| compound | symmetry | system | method | remark | result |
|---|---|---|---|---|---|
| rock-salt magnesium oxide (100) grown on cubic hafnium oxide (110), lattice match 2 | - | - | r2SCAN+rVV10 with HSE06 band edges | - | valence offset (film less substrate) -0.436 eV; conduction offset (film less substrate) 0.825 eV |
| cubic AlHf2Re | Fm-3m | - | r2SCAN | - | density 13.14 g/cm³; energy above competing phases 74 meV/atom; cohesive energy 6.37 eV/atom; states at Fermi level 0.33 per eV per atom |
| monoclinic O12PbSr4Ti3 | P2_1 | - | PBEsol | - | bulk modulus 143 GPa |
| I4/mmm La2BiO2(101) on F-43m CdS(110) | - | - | r2SCAN+rVV10 with HSE06 band edges | this method failed a lab check: a barrier's change between two metals on one substrate | electron barrier 0.641 eV; hole barrier 1.47 eV |
| zirconium trisulfide/tellurium dioxide van der Waals heterostructure | - | - | r2SCAN+rVV10 with HSE06 band edges | - | electron barrier from the lower sheet into the upper -1.68 eV |
| F-43m AlP(110) on Pnma Sr2Sn(100), fit 2 | - | - | r2SCAN+rVV10 with HSE06 band edges | - | valence offset (film less substrate) -1.66 eV; conduction offset (film less substrate) 0.0757 eV |
| Fm-3m KCl(100) on P-3m1 BaMg2Bi2(0001) | - | - | r2SCAN+rVV10 with HSE06 band edges | - | valence offset (film less substrate) -4.98 eV; conduction offset (film less substrate) 1.04 eV |
| In0.1875Ga0.8125As/AlAs0.3125P0.6875 heterostructure on a (001) GaAs substrate | - | - | HSE06 + spin-orbit coupling | - | electron barrier from the first layer into the second -0.0293 eV; hole barrier from the first layer into the second 0.875 eV; computed first layer's gap 1.03 eV; computed second layer's gap 1.88 eV |
| Fm-3m NaCl(100) on Fm-3m SrSe(100) | - | - | r2SCAN+rVV10 | - | work of separation 0.265 J/m²; shortest distance across 3.00 Å; interface dipole -0.455 eV |
| P63/mmc Zr2InN(0001) on F-43m BN(111)A, fit 3 | - | - | r2SCAN+rVV10 with HSE06 band edges | this method failed a lab check: a barrier's change between two metals on one substrate | electron barrier 3.00 eV; hole barrier 2.79 eV |
| FeMg on a silica substrate | - | - | r2SCAN with HSE06 band edges | a learned potential made the glass; doubtful | hole barrier 5.85 eV |
| BaPt on amorphous ZrO2 | - | - | r2SCAN | a learned potential made the glass; this method failed a lab check: effective work function on HfO₂ | effective work function 3.58 eV |
| film of cubic calcium telluride (100) on orthorhombic Si2CN4(100) | - | - | r2SCAN+rVV10 | - | work of separation 0.905 J/m²; shortest distance across 2.32 Å; interface dipole -1.09 eV |
| film of Mn5Si3-type Y5Si3(10-10) on cubic yttrium phosphide (100) | - | - | r2SCAN+rVV10 | - | work of separation 1.78 J/m²; shortest distance across 2.69 Å; contact potential -0.822 eV |
| Cu3Au(111)/tellurium dioxide (101) interface | - | - | r2SCAN+rVV10 | this method failed a lab check: a work of adhesion's change between two substrates | work of separation 0.760 J/m²; work of adhesion (at most twice the metal's surface energy) 0.761 J/m²; contact angle 122 degrees |
| trigonal CN2Nb6 | P312 | partner: Mg(0001) | r2SCAN+rVV10 | - | work of adhesion to Mg(0001) by r2SCAN+rVV10 3.25 J/m² |